Calculated properties

DFT (r2SCAN) run on Sr3Zr2SnO9 (Cmmm) finished: crystallographic density D_x = 5.609 g/cm^3, mean distance to the closest neighbouring atom = 2.207 angstrom, lattice parameter a = 5.816 angstrom, b lattice parameter = 17.45 angstrom, c-axis lattice parameter = 4.130 angstrom, mean bond length at the Sr site for 12-fold coordination = 2.913 angstrom
DFT-PBE run on cesium rubidium lead chloride (Cs7RbPb2Cl12) (R32) finished: crystallographic density D_x = 3.534 g/cm^3, mean distance to the closest neighbouring atom = 3.146 angstrom, lattice parameter a = 13.50 angstrom, c-axis lattice parameter = 16.57 angstrom, mean bond length at the Cs site for 6-fold coordination = 3.609 angstrom, mean bond length at the Rb site for 6-fold coordination = 3.339 angstrom
DFT-PBE run on intermetallic CoIr (P4/mmm) finished: crystallographic density D_x = 16.53 g/cm^3, mean distance to the closest neighbouring atom = 2.596 angstrom, mean bond length at the Ir site for 12-fold coordination = 2.614 angstrom, mean bond length at the Co site for 12-fold coordination = 2.614 angstrom
DFT (LDA) run on Ba2SrCaSn4O12 (I4/mmm) finished: crystallographic density D_x = 6.692 g/cm^3, mean distance to the closest neighbouring atom = 2.181 angstrom, lattice parameter a = 5.726 angstrom, c-axis lattice parameter = 16.18 angstrom, mean bond length at the Sr site for 12-fold coordination = 2.837 angstrom, mean bond length at the Ca site for 12-fold coordination = 2.822 angstrom
DFT-PBEsol run on K3NaTe2O8 (P-3m1) finished: crystallographic density D_x = 3.548 g/cm^3, mean distance to the closest neighbouring atom = 2.043 angstrom, lattice parameter a = 6.060 angstrom, c-axis lattice parameter = 7.703 angstrom, mean bond length at the Te site for 4-fold coordination = 1.835 angstrom
DFT-PBEsol run on sodium lithium niobium oxide (NaLiNb2O6) (R3) finished: crystallographic density D_x = 4.564 g/cm^3, mean distance to the closest neighbouring atom = 1.957 angstrom, lattice parameter a = 5.336 angstrom, c-axis lattice parameter = 13.80 angstrom, mean bond length at the Li site for 6-fold coordination = 2.205 angstrom, mean bond length at the Na site for 6-fold coordination = 2.400 angstrom
DFT-PBE run on ordered AgAl0.5In0.5 (Pmm2) finished: crystallographic density D_x = 7.691 g/cm^3, mean distance to the closest neighbouring atom = 2.859 angstrom, mean bond length at the Al site for 12-fold coordination = 2.991 angstrom, mean bond length at the In site for 12-fold coordination = 3.057 angstrom
DFT-PBEsol run on intermetallic Fe4Co2NiPd (Pmma) finished: crystallographic density D_x = 9.207 g/cm^3, mean distance to the closest neighbouring atom = 2.485 angstrom, lattice parameter a = 5.100 angstrom, b lattice parameter = 3.515 angstrom, c-axis lattice parameter = 10.19 angstrom, mean bond length at the Ni site for 12-fold coordination = 2.517 angstrom
DFT-PBEsol run on ordered Mg0.75Cd0.25H2 (Cmmm) finished: crystallographic density D_x = 2.571 g/cm^3, mean distance to the closest neighbouring atom = 1.945 angstrom, lattice parameter a = 6.385 angstrom, b lattice parameter = 6.473 angstrom, c-axis lattice parameter = 6.045 angstrom, mean bond length at the H site for 3-fold coordination = 1.964 angstrom
DFT-PBE run on gallium scandium aluminum arsenide (Ga4ScAlAs6) (Cm) finished: crystallographic density D_x = 4.495 g/cm^3, mean distance to the closest neighbouring atom = 2.498 angstrom, lattice parameter a = 15.25 angstrom, b lattice parameter = 4.090 angstrom, c-axis lattice parameter = 9.841 angstrom, cell angle beta (conventional cell) = 105.6 °
DFT-PBEsol run on Zr4CN3 (Pm-3m) finished: crystallographic density D_x = 7.223 g/cm^3, mean distance to the closest neighbouring atom = 2.292 angstrom, lattice parameter a = 4.584 angstrom, mean bond length at the N site for 6-fold coordination = 2.292 angstrom, mean bond length at the C site for 6-fold coordination = 2.292 angstrom
DFT-PBEsol run on lanthanum yttrium tantalum oxide (LaYTa2O8) (Cm) finished: crystallographic density D_x = 6.307 g/cm^3, mean distance to the closest neighbouring atom = 1.986 angstrom, lattice parameter a = 13.70 angstrom, b lattice parameter = 3.981 angstrom, c-axis lattice parameter = 7.167 angstrom, cell angle beta (conventional cell) = 104.8 °
DFT-PBE run on Si3GeC2 (Pm) finished: crystallographic density D_x = 3.623 g/cm^3, mean distance to the closest neighbouring atom = 2.020 angstrom, lattice parameter a = 5.932 angstrom, b lattice parameter = 3.329 angstrom, c-axis lattice parameter = 8.398 angstrom, cell angle beta (conventional cell) = 91.07 °
DFT-PBEsol run on tantalum niobium vanadium nitride (Ta3Nb2VN6) (P321) finished: crystallographic density D_x = 10.90 g/cm^3, mean distance to the closest neighbouring atom = 2.033 angstrom, lattice parameter a = 5.141 angstrom, c-axis lattice parameter = 5.749 angstrom, mean bond length at the Nb site for 3-fold coordination = 2.148 angstrom, mean bond length at the V site for 3-fold coordination = 1.939 angstrom
DFT (LDA) run on manganese cobalt iridium silicide (Mn4CoIr3Si4) (Pm) finished: crystallographic density D_x = 10.65 g/cm^3, mean distance to the closest neighbouring atom = 2.349 angstrom, lattice parameter a = 5.721 angstrom, b lattice parameter = 3.741 angstrom, c-axis lattice parameter = 7.051 angstrom, cell angle beta (conventional cell) = 90.31 °
DFT-PBEsol run on tantalum niobium carbide (TaNb2C3) (Immm) finished: crystallographic density D_x = 10.14 g/cm^3, mean distance to the closest neighbouring atom = 2.217 angstrom, lattice parameter a = 3.143 angstrom, b lattice parameter = 4.448 angstrom, c-axis lattice parameter = 9.433 angstrom, mean bond length at the Ta site for 6-fold coordination = 2.215 angstrom